crystal	case	theory	remark	Mo-C bond length (min) [Å]	longest Mo–C bond length [Å]	distance from adsorbate Mo to the bonded surface N atom [Å]	distance from adsorbate Mo to the bonded surface Si atom [Å]	z − z(top heavy atom of the adsorbate-free surface) [Å]
bare β-Si3N4(0001)	Mo atom (in C5MoO5; bonded to 5 C, and to N and Si of the surface) of reacted Mo(CO)6 (split into C5MoO5 (on N and Si) and CO (on N and Si)), coverage 0.67 per nm²	r2SCAN+rVV10	the surface is metastable, as it has a lower form; other products may be lower	1.97	2.46	2.33	2.51	1.6